First-principles data

The Va_{Ga}–Ge_{Ga} pair in hexagonal GaN was studied in HSE06, where its binding energy (positive if they attract) (Fermi level at the valence band's top) equals -0.35 eV, its binding energy (positive if they attract) (Fermi level at mid-gap) equals 0.95 eV, its binding energy (positive if they attract) (Fermi level at the conduction band's bottom) equals 1.50 eV and its binding energy (positive if they attract) (between neutral defects) equals 2.60 eV. C on O's site next to Ga on Zr's site in monoclinic ZrO2 (space group P21/c) was studied in HSE06 (remark: the host may rearrange around C_O–Ga_Zr(+5); C_O–Ga_Zr(+5) may not be converged; C_O(+6) may not be converged), where its binding energy (positive if they attract) (C_O(+6) + Ga_Zr(-1) → C_O–Ga_Zr(+5)) equals 2.53 eV. Within HSE06, the C_{Ge}–Bi_{Ge} pair in diamond-cubic Ge is found to have a binding energy (positive if they attract) (Bi_Ge(+1) + C_Ge(0) → Bi_Ge–C_Ge(+1)) of 0.04 eV, a binding energy (positive if they attract) (Bi_Ge(+1) + C_Ge(0) + e⁻ → Bi_Ge–C_Ge(0)) of 0.34 eV and a binding energy (positive if they attract) (Bi_Ge(+1) + C_Ge(0) + 2 e⁻ → Bi_Ge–C_Ge(-1)) of 0.44 eV. Within HSE06, the Ge_{Si}–B_{Si} pair in diamond cubic Si is found to have a binding energy (positive if they attract) (Fermi level at the valence band's top) of -0.02 eV, a binding energy (positive if they attract) (Fermi level at mid-gap) of -0.02 eV, a binding energy (positive if they attract) (Fermi level at the conduction band's bottom) of -0.02 eV and a binding energy (positive if they attract) (between neutral defects) of -0.02 eV.